DFT results

When the gas-phase dissociative electron attachment e⁻ + SnCl4 → SnCl3⁻ + Cl is calculated with B2GP-PLYP-D3(BJ)//ωB97X-D3(BJ) (remark: not checked against measurements), the thermochemical reaction threshold ΔE(0 K) is -0.64 eV.
We ran ωB97X-D3(BJ) on gaseous HfCp2⁻ (quartet, anion of: bis(cyclopentadienyl)hafnium) (remark: more diffuse functions might bind the anion more) and found that its shortest center-to-ligand Hf-C distance is 2.435 Å, its longest center-to-ligand Hf–C distance is 2.495 Å and its centroid–Hf–centroid angle of the Cp rings is 145 degrees.